With r2SCAN+rVV10, we obtain for SrAgSCl in R-3m an Ag–S nearest-neighbor distance of 2.64 Å and a Sr–Cl nearest-neighbor distance of 2.87 Å.
Calculations on Rh3NdB2 in P6/mmm with r²SCAN yield an electric field gradient V_zz at Rh of 4.87 ×10²¹ V/m², a Rh-site field-gradient asymmetry parameter of 0.86, an electric field gradient V_zz at B of -0.31 ×10²¹ V/m², a B-site field-gradient asymmetry parameter of 0.00, an absolute value of the nuclear quadrupole coupling constant of boron of 0.301 MHz and a highest NQR transition frequency for B of 0.151 MHz.
Calculations on Pu2NiKS4 in Cmcm with r²SCAN yield a resistivity–mean free path product along the worst axis of 195 ×10⁻¹⁶ Ω m² and a current spin polarization of 100 %.
Calculations on NpBiRb2Se4 in P2/m with r2SCAN+rVV10 yield an E_hull of 0.0 meV per atom, an E_coh of 3.85 eV atom⁻¹, a density ρ of 6.07 g/cm³ and a formation energy per atom including spin-orbit coupling of -1.290 eV atom⁻¹.
Calculations on IrRh2CoO8 in P2/m with r2SCAN+U yield an unscreened free-carrier plasma energy ħω_p of 2.22 eV, a smallest principal value of unscreened ħω_p of 1.76 eV, a lowest bulk plasmon energy of 9.96 eV, a solar-weighted absorptance of an optically thick sample of 63 %, a daylight transmittance of a 10 nm film of 54 % and a spectral width of the indefinite-permittivity range of 0.00 eV.
Calculations on CrTlBrCl2 in P4/mmm with r2SCAN+U+rVV10 yield an unscreened free-carrier plasma energy ħω_p of 2.36 eV, a lowest bulk plasmon energy of 1.47 eV, an extent of the optically clear region above the plasmon energy of 2.62 eV, a solar-weighted absorptance of an optically thick sample of 77 %, a daylight transmittance of a 10 nm film of 97 % and a spectral width of the indefinite-permittivity range of 0.07 eV.
Calculations on Ti6C4Bi in Cmcm with r²SCAN yield a density of states at the Fermi level of 0.31 per eV per atom.
With r2SCAN+U, we obtain for Np3BaCs4O12 in Im-3m a magnitude of m_s(Np) with SOC of 0.89 μ_B.
With r2SCAN+rVV10, we obtain for HgKRbBr4 in P21/m a bromine 4p occupation number per atom of 5.6 and a VBM-referenced center of mass of the occupied Br 4p partial DOS of -1.24 eV.
Calculations on In4Au2Ca in Cmmm with r²SCAN yield a small-sphere absorption in water over the 400–700 nm range of 8.7 μm²/μm³ and a small-sphere absorption in water over the 700–1350 nm range of 2.3 μm²/μm³.
With r2SCAN+rVV10 shifted to the HSE06 gap, we obtain for TiBa2Te4 in P21/m a refractive index (589 nm, 44° from c) of 3.30, a n(589 nm) at 25° from the a axis of 3.51 and a refractive index n_b at 589 nm of 3.83.
With r2SCAN+U, we obtain for V3NbO8 in Cm a largest sphere-integrated spin magnetic moment of 1.38 μ_B.
With HSE, we obtain for Y6RuO12 in R-3 a largest principal hole effective mass of 3.7 m_e, a density-of-states mass m_d* for holes of 3.7 m_e and a N_v at room temperature of 1.8e+20 cm^-3.
With r2SCAN shifted to the HSE06 gap with spin–orbit coupling, we obtain for PbLi2Cl4 in I-42d a zero-frequency electronic refractive index of 1.90, a high-frequency dielectric constant of 3.60, a 589 nm refractive index of 1.96, a birefringence in the long-wavelength limit of 0.056, a Δn at 589 nm of 0.066 and an Abbe number (ν_d) of 21.
Calculations on Ti2N2BrCl in Pmm2 with r2SCAN+rVV10 yield an electric field gradient V_zz at Br of -13.0 ×10²¹ V/m², a Br-site field-gradient asymmetry parameter of 0.05, an absolute value of the nuclear quadrupole coupling constant of bromine of 97.4 MHz, a highest NQR transition frequency for Br of 48.7 MHz, an electric field gradient V_zz at Cl of -5.82 ×10²¹ V/m² and a Cl-site field-gradient asymmetry parameter of 0.48.
Calculations on AsS in Pbcn with r2SCAN+rVV10 yield a m_h* (∥ b) of 0.58 m_e, a c-axis hole effective mass of 1.2 m_e and an effective hole mass parallel to a of 1.4 m_e.